First-principles data

When MgAcGeBr (R-3m) is calculated with SevenNet-0+D3(BJ) (machine-learned potential) (remark: without LO-TO splitting), the ω_max(Γ) is 219 cm^-1.
When La2Pd2PBiO2 (P4mm) is calculated with PBEsol, the density of electronic states g(E) within roughly 0.2 eV on either side of the Fermi level is 0.485 states/eV per atom.
When TaVGe (Imma) is calculated with r²SCAN+SOC, the mean atomic volume is 15.0 Å^3/atom.
We ran r2SCAN on ordered In0.8Ga0.2P (I-4) and found that its lowest Γ-point phonon frequency excluding acoustic modes (imaginary reported as negative) is 80.25 cm^-1, its mean phonon thermal conductivity κ_ph at a temperature of 300 K is 38.74 W m⁻¹ K⁻¹, its κ_L (⊥ c, 300 K) is 39.06 W m⁻¹ K⁻¹, its lattice thermal conductivity parallel to c (300 K) is 38.10 W m⁻¹ K⁻¹ and its average lattice thermal conductivity of the isotopically pure crystal at 300 K is 39.19 W m⁻¹ K⁻¹.
We ran LDA on InGa4AlP6 (P3m1) and found that its enthalpy of formation is -0.38 eV/atom.
When Ba4As2HBr (R-3m) (biaxially strained by +3% in the (0001) plane) is calculated with HSE06 (remark: without LO-TO splitting), the ω_max(Γ) is 578 cm^-1.
We ran r2SCAN on NaLi2MoF6 (R-3) and found that its net magnetization is 0.30 μB/atom.
We ran PBEsol on Hf3Te2 (I4/mmm) (uniaxial [100] strain of +4.5%, laterally clamped) and found that its density of electronic states g(E) within roughly 0.2 eV on either side of the Fermi level is 0.532 states/eV per atom.
We ran r²SCAN+rVV10 on WRu2Ni (P4/mmm) (uniaxial [001] strain of -2%) and found that its mean atomic volume is 13.1 Å^3/atom.
When Mg3Cu2In (P4/mmm) (biaxially strained by -0.75% in the (001) plane) is calculated with r2SCAN, the mean atomic volume is 17.5 Å^3/atom.
We ran PBEsol on LiThNSe (R-3m) and found that its hole eff. mass (directional harmonic avg.) is 1.033 mₑ, its modulus of rigidity (Hill average) is 46.04 GPa, its VRH Young's modulus is 116.6 GPa, its stiffness matrix element C11 is 157.6 GPa and its stiffness matrix element C12 is 71.26 GPa.
We ran r²SCAN0 on ZnGa2STe2Se (P1) (biaxially strained by +1.6% in the (100) plane) and found that its calculated energy gap is 2.58 eV.
We ran r2SCAN on H4SnNCl3 (R3) (remark: without LO-TO splitting) and found that its ω_max(Γ) is 3436 cm^-1.
We ran r²SCAN+D3(BJ) on BeNaAgSiSe4 (I-4) (uniaxial [110] strain of -2.4%) and found that its orientationally averaged electronic relative permittivity ε_r,∞ is 5.880 and its orientationally averaged refractive index in the long-wavelength limit is 2.425.
When LiHfIrSn (F-43m) is calculated with mBEEF, the hole eff. mass (directional harmonic avg.) is 0.620 mₑ.
When Ca3Fe2O5 (Immm) is calculated with r2SCAN, the lowest Γ-point phonon frequency excluding acoustic modes (imaginary reported as negative) is 102.5 cm^-1.